HSE06 ΔSCF on r2SCAN+rVV10 geometries run on surface-hydroxylated m-ZrO₂(1̄11) (4.5 OH_br/nm²), surface O atom (bonded to 3 Zr, and to Zr of the adsorbate; 0.9 Å below the adsorbate-free surface's top heavy atom) beside the adsorbed product of the step O-H* + Zr(NMe2)4 → O-Zr(NMe2)3* + HNMe2, 0.75 nm⁻² coverage (remark: its lab check passed, but had no case like this; the product may have lower forms) finished: O 1s XPS peak position on a binding-energy scale zeroed at the adsorbate-free surface's vacuum level and calibrated with one measured line = 534.61 eV, O 1s chemical shift referenced to the substrate's own O 1s line = -0.02 eV
PBEsol ΔSCF on r2SCAN+rVV10 geometries run on silanol-terminated α-quartz SiO₂(0001) slab (geminal SiOH: 9.7 nm⁻²), surface O atom (bonded to Si, and to Hf of the adsorbate; accepting an H bond from O; 0.4 Å above the adsorbate-free surface's top heavy atom) beside reacted HfCp(NMe2)3 (turned into C11H25HfN3 (with H2 from the slab, on O)), 0.70 nm⁻² coverage (remark: its lab check passed, but had no case like this; other products may be lower) finished: O 1s XPS peak position on a binding-energy scale zeroed at the adsorbate-free surface's vacuum level and calibrated with one measured line = 536.61 eV, O 1s chemical shift referenced to the substrate's own O 1s line = -1.37 eV
PBEsol ΔSCF on r2SCAN+rVV10 geometries run on uncovered (110) face of tungsten, O atom (in CO; bonded to C) of reacted CoCp(CO)2 (split into C6H5CoO (on W) and CO (on W)), 0.88 nm⁻² coverage (remark: its lab check passed, but had no case like this; other products may be lower) finished: Fermi-referenced O 1s XPS binding energy calibrated to a single measured peak = 531.20 eV
HSE06 ΔSCF on r2SCAN+rVV10 geometries run on amorphous Al2O3 with 7.2 OH per nm², surface O atom (bonded to H and 2 Al; donating an H bond to O; 2.5 Å below the adsorbate-free surface's top heavy atom) beside intact adsorbed TiF4, coverage 0.90 per nm² (remark: its lab check passed, but had no case like this; one small patch, and a learned potential made the glass; the surface is metastable, as it has a lower form; partly dissociated, with a bond stretched by over 18%; a bond of the surface opens) finished: O 1s XPS peak position on a binding-energy scale zeroed at the adsorbate-free surface's vacuum level and calibrated with one measured line = 538.12 eV, O 1s chemical shift referenced to the substrate's own O 1s line = 2.13 eV